Calculated properties

## CuVO3 in Cm, (010) surface, 6.3 Å film
SevenNet-l3i5 (machine-learned potential) results
surface energy σ: 0.61 J/m2

## trigonal InGeO3(10-10) in P-31m, trigonal, 9.2 Å slab
r2SCAN results
surface energy σ: 1.15 J/m2

## monoclinic Mg2Sn2GeO8(100) in C2/m, monoclinic, 15.0 Å slab
rigid-ion Morse (force field) results
surface energy σ: 0.86 J/m2

## tetragonal Li2RaGeSe4(100) in I-42m, tetragonal, 7.0 Å slab
PBEsol results
surface energy σ: 0.38 J/m2

## orthorhombic Ti2ZnGe3(010) in Amm2, orthorhombic, 7.3 Å slab
LDA results
remark: doubtful: it includes the strain energy of another functional's geometry
surface energy σ: 2.14 J/m2

## monoclinic HgPb2Br4(001) in C2/m, monoclinic, 21.7 Å slab
r2SCAN results
surface energy σ: 0.17 J/m2

## orthorhombic Zr2Co2Al(010) in Immm, orthorhombic, 10.4 Å slab
r2SCAN results
surface energy σ: 2.19 J/m2

## rhombohedral Sc2Zr3Zn2(11-20) in R3m, rhombohedral, 4.8 Å slab
r2SCAN+SOC results
remark: doubtful: it includes the strain energy of another functional's geometry
surface energy σ: 1.48 J/m2

## monoclinic Zr6C5(110) in C2/m, monoclinic, 14.2 Å slab
PET-MAD-S 1.6 (machine-learned potential) results
surface energy σ: 2.60 J/m2

## TiW in Cmme, (010) surface, 4.5 Å film
EAM (force field) results
surface energy σ: 1.90 J/m2

## CrB-type titanium monoboride(100), 6.5 Å slab
r2SCAN results
surface energy σ: 3.43 J/m2

## orthorhombic Hf2TaGe6(001) in C222, orthorhombic, 20.7 Å slab
r2SCAN+SOC results
remark: doubtful: it includes the strain energy of another functional's geometry
surface energy σ: 1.68 J/m2

## tetragonal RhAuIn4(101) in P4/mmm, tetragonal, 7.4 Å slab
PBEsol results
surface energy σ: 0.83 J/m2

## monoclinic BaCuCrTe3(010) in P2_1/m, monoclinic, 8.4 Å slab
optB88-vdW results
remark: doubtful: it includes the strain energy of another functional's geometry
surface energy σ: 0.61 J/m2

## orthorhombic Ba2TaAs3(100) in Cmcm, orthorhombic, 12.8 Å slab
HSE06 results
remark: doubtful: it includes the strain energy of another functional's geometry
surface energy σ: 0.56 J/m2

## tetragonal Zr2Zn3(100) in P4/mbm, tetragonal, 12.9 Å slab
PBEsol results
surface energy σ: 1.93 J/m2

## TiNbMo4Ru2 in R-3m, (11-20) surface, 8.8 Å film
HISS results
remark: doubtful: it includes the strain energy of another functional's geometry
surface energy σ: 2.79 J/m2

## trigonal Ga4NP2Sb(11-20) in P3m1, trigonal, 7.6 Å slab
MACE-MPA-0 (machine-learned potential) results
surface energy σ: 0.20 J/m2

## BaAu in Pnma, (100) surface, 16.5 Å film
optB88-vdW results
remark: doubtful: it includes the strain energy of another functional's geometry
surface energy σ: 0.67 J/m2

## Ta2CoAl3 in P63/mmc, (10-10) surface, 13.2 Å film
HSE06 results
remark: doubtful: it includes the strain energy of another functional's geometry
surface energy σ: 2.22 J/m2

## monoclinic CaMgAuAl(110) in C2/m, monoclinic, 8.1 Å slab
PET-MAD-S 1.6 (machine-learned potential) results
surface energy σ: 1.12 J/m2

## tetragonal HfZrCN(100) in I-4m2, tetragonal, 6.9 Å slab
PET-OMat-S (machine-learned potential) results
surface energy σ: 1.41 J/m2

## Pu in Fddd, (001) surface, 10.5 Å film
r2SCAN results
surface energy σ: 2.47 J/m2

## monoclinic BaCoTe2O8(100) in C2/m, monoclinic, 8.5 Å slab
PBEsol+U results
remark: doubtful: it includes the strain energy of another functional's geometry
surface energy σ: 0.54 J/m2

## tetragonal Zr4AuAg(110) in P4/mmm, tetragonal, 4.6 Å slab
SG4 results
remark: doubtful: it includes the strain energy of another functional's geometry
surface energy σ: 1.79 J/m2

## orthorhombic Ta4Ga2N(100) in Pbam, orthorhombic, 10.8 Å slab
PET-MAD-S 1.6 (machine-learned potential) results
surface energy σ: 2.90 J/m2

## hexagonal MnFe2Ni(11-20) in P-6m2, hexagonal, 7.3 Å slab
MEAM (force field) results
surface energy σ: 2.01 J/m2

## monoclinic MgGaAs(001) in C2, monoclinic, 15.0 Å slab
r2SCAN results
surface energy σ: 0.36 J/m2

## ZnGeO3 in Pnma, (100) surface, 5.1 Å film
rigid-ion Morse (force field) results
surface energy σ: 1.58 J/m2

## rhombohedral HfTa2Nb2(10-11) in R-3m, rhombohedral, 11.7 Å slab
PBEsol results
surface energy σ: 2.70 J/m2

## tetragonal Sc4HfNi5(101) in P4/mmm, tetragonal, 9.2 Å slab
r2SCAN results
surface energy σ: 1.99 J/m2

## SrAgBi in F-43m, (110) surface, 12.5 Å film
r2SCAN results
surface energy σ: 0.56 J/m2